Simulation summary

formation of Al* and Br* from AlBr* on an Al$_{3}$Ta(110) slab with Al termination / rev-vdW-DF2 (remark: this method puts whole depositions too far uphill; the surface itself rearranges) / reaction energy (each species adsorbed separately) -0.30 eV